Calculated properties

Formula	Space group	Theory	Remark	Formation energy [eV atom⁻¹]
La₃GaAl₄O₁₂	Cm	r2SCAN	-	-3.25
Mn₃Fe₂Co₂	R3m	r2SCAN	doubtful: it includes the strain energy of another functional's geometry	0.54
LiAgAl₂Sn₂Se₈	Imm2	SevenNet-0 (machine-learned potential)	-	-0.62
MgSc₄Al₅	P4/mmm	LDA	doubtful: it includes the strain energy of another functional's geometry	-0.37